Simulation summary

SrMnZnGe2 (I-4m2, No. 119) / DFT-r2SCAN / formation energy per atom: -0.5 eV atom⁻¹
FeNi2Ir (P4/mmm, No. 123) / DFT-PBE / formation energy per atom: -0.1 eV atom⁻¹
HfNbSCl7 (P-1, No. 2) / r2SCAN+rVV10 / formation energy per atom: -1.8 eV atom⁻¹
LiMgMnH6 (I-4m2, No. 119) / DFT-r2SCAN / formation energy per atom: -0.1 eV atom⁻¹